1. Ti-for-Sc substitution at the CSL interface of Al3Sc(111) and WC-type TaN(0001) (Ta-terminated), substituting for Sc 3.6 Å from the interface plane, one solute atom per 0.87 nm², matched at 1:4 surface cells, rotated by 0°, TaN strained by -1.6% and -1.6%: r²SCAN (remark: not checked against measurements; an idealized interface, with no sites tried inside the TaN) bulk-to-segregation-site energy difference for the solute, substitutional in bulk Al3Sc as reference (negative = exothermic segregation) 0.09 eV
2. amorphous 5:1:3 indium-gallium-zinc oxide, Zn atom (bonded to 5 O; 3.76 Å from the defect) at an O vacancy with one H 3.0 Å away (charge -1; as H on metal; the missing O was bonded to 1 Ga and 2 Zn; the metals nearest to the vacant site are Ga at 1.6 Å, Zn at 1.7 Å, Zn at 2.0 Å, Zn at 3.0 Å and Zn at 3.2 Å): LAK on r2SCAN geometries (remark: such values missed their lab check; a learned potential made the glass; it may ionize in a larger cell; metals trap two of the electrons, and in HSE06 such forms are almost never as stable as charge +1) zinc-67 quadrupolar coupling C_Q 19.7 MHz
3. AlN, pair made of a Ca-on-Al substitution and a Ca-on-Al substitution, charge 0, spin 1, about C1 symmetry, nucleus: Ca with 4 N at 2.18 to 2.25 Å, part of the defect, 2.21 Å from the atom with the most spin: PBEsol on HSE06 geometries quadrupole coupling constant e²qQ/h of ⁴³Ca -3.14 MHz, local spin population from Voronoi analysis 0.047 electrons
4. gas-phase silylation Co(tmeda)Cl2 + SiH2Cl2 → Co(SiHCl2)(tmeda)Cl + HCl, tmeda: tetramethylethylenediamine: transition-state theory with Eckart tunneling on ωB97M-V//ωB97X-D3(BJ) (remark: not checked against measurements) high-pressure-limit log₁₀(reaction efficiency per collision) at 100 °C -26.6, high-pressure-limit log₁₀(reaction efficiency per collision) at 200 °C -22.3, high-pressure-limit log₁₀(reaction efficiency per collision) at 300 °C -19.5, high-pressure-limit log₁₀(reaction efficiency per collision) at 400 °C -17.5
5. CH3CH(CH3)OH* → CH3C(CH3)OH* + H* on Rh(111) precovered with 1.3 hfac nm⁻², 1.57 nm² cell, hfac: hexafluoroacetylacetonate: optB88-vdW//rev-vdW-DF2 (remark: the same calculation in rev-vdW-DF2 missed its lab check on clean surfaces' barriers; the clean surface's cell may differ in width) coverage-induced shift of the transition-state energy from its clean-surface value, both relative to the gas phase -0.36 eV
6. 2nd intermediate of Ta-O scission in Ta2O5 wet etching (etchant H3PO4, water solvent, cluster model TaO(OH)2-OTaO(OH)2), 2 further explicit waters, etchant at 1 mol/L, a path on which the metal first binds the new group; at this point: with the bond whole and a new group other than water on the metal: ωB97M-V/SMD//B3LYP-D4 WBI(Ta–O_leaving) 0.72, intrinsic atomic orbital (IAO) charge on the Ta center 2.00 e, leaving O atom charge (IAO) -0.79 e
7. gallium zinc oxide (amorphous, 2 Ga per 1 Zn), Ga atom (bonded to 4 O at 1.83 to 1.86 Å), defect-free, quenched sample 5: HSE06 on r2SCAN geometries (remark: such values missed their lab check; a learned potential made the glass) quadrupole interaction constant C_Q of the ⁷¹Ga nucleus -7.9 MHz
8. otherwise clean AlAs(001)-c(4×4)β, reaction C(CH3)3* → H* + CH2C(CH3)2(g) (β-hydride elimination; the group's β H atom goes to a surface As atom that is two bonds from its site) at the two atoms of one dimer (As-C(CH3)3 and bare As), the dimer is the middle one of its block, 1.28 nm² cell: RPBE//r2SCAN+rVV10 (remark: not checked against measurements; a higher saddle may lie on the way; the saddle covers only part of the step) activation energy E_a 0.82 eV, backward barrier from the adsorbed products 0.34 eV